Simulation summary

r2SCAN gives CsNb3S6 in P-62m a calculated band gap of 0.00 eV.

PBEsol predicts that MgIr2Si2 in I4/mmm has a density of 9.87 g/cc and a DOS at E_F of 0.27 per eV per atom.

isotropic Eliashberg theory in PBEsol gives LaBe2Si2 in I4/mmm a superconducting critical temperature T_c from the isotropic Eliashberg equations of 3.5 K.

r2SCAN gives SrPd in Pm-3m a width of the hyperbolic energy window of 0.00 eV, a CIELAB chroma C*_ab of 10, a CIELAB lightness of 82, a redness (a*) of -3, a b* color value (+ yellow, − blue) of 10 and a plasma energy (minimum over polarisation directions) of 3.27 eV.

PBEsol gives Sr2(CO3)(SeO3) in P21/m a magnetic moment of 0.00 μ_B/atom.

r2SCAN gives Sr2PtAs in Fm-3m a transparency bandwidth above the lowest plasmon energy of 0.00 eV, a width of the hyperbolic energy window of 0.00 eV, a CIELAB chroma C*_ab of 14, a CIELAB lightness of 67, a redness (a*) of -11 and a b* color value (+ yellow, − blue) of -8.

r²SCAN+rVV10 predicts that NaTaO3 in R3c has a lowest zone-center optical phonon frequency of 76 cm^-1 and a frequency of the highest optical mode at the Γ point (LO–TO splitting included) of 959 cm^-1.

PBEsol gives Pd2TiTe2 in P-4m2 a magnetic moment of 0.00 μ_B/atom.